W2O2I5Br3 in No. 1 by rVV10 → formation energy -1.1 eV per atom